First-principles data

compound & space group & system & theory & lattice contribution to the thermal conductivity [W/m·K] & lattice thermal conductivity κ$_l$ in the absence of isotopic disorder [W/m·K] & lattice thermal conductivity at a grain size of 100 nm [W/m·K] & phonon thermal diffusivity [mm²/s] & C$_V$/V [MJ/(m³ K)] & heat-capacity-weighted anharmonic phonon linewidth as a percentage of frequency \\
\hline
CuNiF$_4$ & P2$_1$/c & calculated at 600 K & r²SCAN+U & 3.2 & 3.2 & 2.9 & 0.90 & 3.54 & 5.7 \\
Hf$_3$GeO$_8$ & P-43m & calculated at 600 K & r2SCAN meta-GGA & 3.5 & 3.6 & 2.8 & 1.0 & 3.56 & 4.5 \\